We ran SevenNet-l3i5+D3(BJ) (machine-learned potential) on a neutral O vacancy defect (next to 2 Mg and 2 Zr) in orthorhombic Mg₂ZrO₄ [Imma] (relative to the pure elements, supercell of 28 atoms) and found that its formation energy E_f is 7.25 eV. We ran PBEsol on the (112̄0) surface plane of trigonal InGaAsSb [P3m1] (film thickness 8.7 Å) and found that its electron affinity is 4.03 eV. We ran PBEsol on the (112̄0) surface plane of trigonal AlGaAs₂ [P3m1] (film thickness 4.0 Å) and found that its ionization energy is 5.67 eV. When Zn incorporated on the Al sublattice in orthorhombic YAl₂N₃ [Cmc2₁] (25% Zn-doped) is calculated with PBEsol, the theoretical largest gap near EF is 1.997 eV and the theoretical energy separation between the highest filled and lowest empty states is 0.000 eV. When trigonal B₆N₃AsP₂ [P31m] is calculated with PET-OMAD-S (machine-learned potential), the average volume per atom is 9.0 Å^3/atom. When Br incorporated on the S sublattice (next to 6 Ca) in trigonal BaCa₂S₃ [P3̄m1] (1 out of 12) is calculated with PBEsol, the cell parameter a is 4.144 angstrom, the cell length c is 10.31 angstrom, the avg. dopant–NN distance (6 neighbors) is 3.015 angstrom and the volume change per atom is 0.464 %. We ran LDA on a neutral Zn vacancy (site 4 of 4) in MgZn4S4Se [Cm] (30-atom cell) (remark: doubtful: the moment doesn't fit the electron count, so bands are partly filled on this k-mesh) and found that its net spin magnetisation per cell is 0.912 μB and its maximum spin magnetic moment on a single atom is 0.224 μB. We ran PBE on a neutral B vacancy defect in tetragonal LaRu₂Al₂B [P4/mmm] (relative to the pure elements, supercell of 24 atoms) and found that its formation energy E_f is 1.76 eV. When a sheet of CuI [P3m1] (3 layers) is calculated with r2SCAN+D3(BJ), the ionization energy is 4.92 eV. Experimentally, CuI (F-43m) has an ionisation energy of 6 eV (photoemission threshold). When a nanosheet of monoclinic ZrTiSe₄ [P2/m] (number of layers: 3) is calculated with r2SCAN+SOC, the work function φ is 5.51 eV. We ran PBE on a (112̄0)-oriented film of PdAu (approximately 7 Å thick, {110} in cubic notation) and found that its work function φ is 4.91 eV. When the (0001) surface plane of hexagonal Sr₃CrN₃ [P6₃/m] (film thickness 7.9 Å) is calculated with PBE (remark: doubtful), the average nearest-neighbor distance ⟨dNN⟩ is 2.121 angstrom, the z_max − z_min of the slab's atomic positions is 5.161 angstrom and the shortest nearest-neighbor distance is 1.727 angstrom. When a nanosheet of rhombohedral antimony trisulfide (Sb₂S₃) [R3̄m] (number of layers: 2) is calculated with r2SCAN+D3(BJ), the theoretical bandgap energy is 0.64 eV. In experiments on bulk Sb2S3 (stibnite, Pnma), the band gap is 1.72 eV. We ran r2SCAN on a (100)-oriented film of potassium tetrafluoroaluminate (KAlF₄) (film thickness ~7 Å, plane indexed on the ordered lattice, Cl replacing the outermost F atoms) and found that its theoretical bandgap energy is 5.98 eV. When the (100) surface plane of orthorhombic InGaAlSb₃ [Imm2] (film thickness 8.9 Å) is calculated with HSE06, the theoretical direct band gap is 1.254 eV. We ran HSE06 on the (110) surface plane of rutile hafnium oxide (film thickness 13.8 Å) and found that its ionization energy is 8.42 eV.